Simulation summary

VCrMn4Co6B6 (Amm2)
functional: r2SCAN
shear modulus: 151 GPa
Young's modulus: 374 GPa

Zr2Co3Al (R-3m)
functional: r2SCAN
shear modulus: 45 GPa
Young's modulus: 120 GPa

FeVO3 (C2/m)
functional: r2SCAN
shear modulus: 42 GPa
Young's modulus: 117 GPa

MnTaN (P4/nmm)
functional: r2SCAN
shear modulus: 108 GPa
Young's modulus: 275 GPa

Ag2CdAt4 (I-42m)
functional: r2SCAN+rVV10
shear modulus: 5 GPa
Young's modulus: 14 GPa

Na7VO6 (P42/nnm)
functional: r2SCAN
shear modulus: 19 GPa
Young's modulus: 49 GPa

Mn2Si (Fm-3m)
functional: r2SCAN
shear modulus: 47 GPa
Young's modulus: 116 GPa

Ti5TaB9 (Cmcm)
functional: r2SCAN
shear modulus: 242.8 GPa
Young's modulus: 552 GPa

MnPtSb (F-43m)
functional: r2SCAN
shear modulus: 36 GPa
Young's modulus: 98 GPa

MnPt2 (I4_1/amd)
functional: r2SCAN
shear modulus: 89 GPa
Young's modulus: 234 GPa

TiRe (Pm-3m)
functional: r2SCAN
shear modulus: 79 GPa
Young's modulus: 214 GPa

Mn7SiO16 (Cmmm)
functional: r2SCAN+U
shear modulus: 131 GPa
Young's modulus: 337 GPa

Li5AsO (P2_1/m)
functional: r2SCAN+rVV10
shear modulus: 39 GPa
Young's modulus: 91 GPa

CuAu3Te4 (C2/m)
functional: r2SCAN+rVV10
shear modulus: 6 GPa
Young's modulus: 17 GPa

Nb15Al3Sn2 (R-3)
functional: r2SCAN
shear modulus: 30 GPa
Young's modulus: 85 GPa

Sr6CaTa4V2O21 (C2)
functional: r2SCAN
shear modulus: 73 GPa
Young's modulus: 186 GPa